InP, Y on the In site next to a missing In atom, in the lowest form on its migration path by DFT-PBEsol (remark: a rival form or path lies close; the same calculation in r2SCAN missed its lab check) => lowest principal value of the elastic dipole (positive if it expands the crystal) (charge -3, Fermi level at the valence band top) -8.8 eV, middle principal value of the elastic dipole (positive if it expands the crystal) (charge -3, Fermi level at the valence band top) -7.4 eV, highest principal value of the elastic dipole (positive if it expands the crystal) (charge -3, Fermi level at the valence band top) -7.2 eV
AlOs (Pm3̄m, No. 221), Na diffusing by the vacancy mechanism, on Os's site, paired with a vacancy of Os, rich limits set by the pure elements or spontaneous vacancies, ignoring other compounds by DFT (r2SCAN) (remark: this method missed its lab check; an upper bound; diffusion in real samples may be far faster) => activation energy of diffusion with equilibrium vacancies (Os-rich) 4.02 eV, activation energy of diffusion with equilibrium vacancies (Al-rich) 3.13 eV
otherwise clean GaSb(110), reaction Ga(C2H5)2* → GaC2H5* + H* + C2H4(g) (β-hydride elimination; the group's β H atom goes to a surface Ga atom that is three or more bonds from its site) at two bonded surface atoms (Ga-H and Sb-Ga(C2H5)2), 1.58 nm² cell by ωB97M-V//r2SCAN+rVV10 (remark: not checked against measurements) => reaction energy (to the separated products) 1.58 eV, reaction energy (to the adsorbed products, before desorption) 0.95 eV, desorption energy of the gaseous product 0.63 eV
adsorbed cobalt cluster of 5 atoms on clean monoclinic WO₃(001), lowest form found, unreacted with the surface by rev-vdW-DF2 (remark: the same calculation in r2SCAN+rVV10 missed its lab check) => energy per atom relative to the bulk metal 1.34 eV, binding energy per atom against free atoms (positive if bound) 3.83 eV, energy to split into adsorbed clusters of 3 and 2 atoms 0.80 eV
stibnite S₃Sb₂, Al on the Sb site, on the 4c site with 5 S neighbours at a mean 2.70 Å by r2SCAN+rVV10 with HSE06 band edges (remark: a lower state may be missing) => zero phonon line (hole capture at charge -2) 1.34 eV, relaxation energy (hole capture at charge -2) 0.61 eV, mean phonon energy (hole capture at charge -2) 13 meV, lower bound on the Huang Rhys factor (hole capture at charge -2) 45.1, classical barrier to nonradiative capture (hole capture at charge -2) 0.22 eV, emission width at 300 K (hole capture at charge -2) 0.42 eV
gallium zinc oxide (amorphous, 1 Ga per 5 Zn), O atom (bonded to 4 Zn; 2.66 Å from the defect) at interstitial H (charge -1; as H on metal; nearest metals Zn at 1.6 Å, Zn at 1.7 Å, Zn at 2.4 Å, Zn at 2.4 Å and Zn at 3.0 Å) by DFT (r2SCAN) (remark: such values missed their lab check; a learned potential made the glass; usually not the lowest form at this charge) => quadrupole coupling C_Q of ¹⁷O -3.13 MHz, field-gradient asymmetry η 0.12
TiO₂-terminated tetragonal SrTiO₃(001), initially clean, with 9.9 HF nm⁻² adsorbed, 1.21 nm² cell by r2SCAN+rVV10 (remark: a rebuilt layer, which a real surface needn't reach) => number of broken back bonds in the cell 19
AlNb₃ (Pm3̄n, No. 223) by PBEsol on rescaled r2SCAN geometries (remark: not checked against measurements) => bulk ballistic conductance per area at 300 K (along [111]) 1.00 ×10¹⁵ S/m²
diffusion of V along the (101̄2)[12̄10] symmetric tilt GB in hcp Ru by DFT (r2SCAN) (remark: this method missed its lab check; may depend on the cell's width) => migration barrier of the V interstitial or interstitialcy (along [10-1-1]) 2.08 eV
amorphous HfSiO₄ network, reaction Si-O + HCl → Si-Cl + H-O of one molecule with one Si-O bond, at the bond with the lowest transition state found by r2SCAN on r2SCAN+rVV10 geometries (remark: barely checked against measurements; a learned potential made the glass; probably about 0.2 eV too low, to judge by coupled cluster on molecules; the search is unsure in glasses with a metal; the molecule may have easier ways to react; the attacked bond doesn't fully break; includes the molecule's move from another atom, where it may react more easily) => activation barrier (from the molecule's lowest state beside the bond) 0.92 eV
amorphous GeSe network, reaction Ge-Se + HF → Ge-F + H-Se of one molecule with one Ge-Se bond, at one 2.4 Å bond picked as typical, with the attacked Ge bonded to 4 Se, and the leaving Se to 2 Ge at an angle of 98° to the bond by PBE0-D3(BJ) on r2SCAN+rVV10 geometries (remark: a learned potential made the glass) => calculated gap of the cell at Γ (before the molecule comes) 1.92 eV, calculated gap of the cell at Γ (with the molecule beside it, before it reacts) 1.97 eV, calculated gap of the cell at Γ (in the product) 1.84 eV
reaction Rh(Me-amd)(CO)2* → Rh(Me-amd)(CO)* + CO* on Rh(111) precovered with 6.4 CH3 per nm², 1.57 nm² cell, Me-amd: N,N'-dimethylacetamidinate by RPBE//rev-vdW-DF2 (remark: the saddle has no imaginary mode on a rigid slab; any barrier to entering the layer is left out) => energy of the transition state relative to the gas-phase reactant 0.18 eV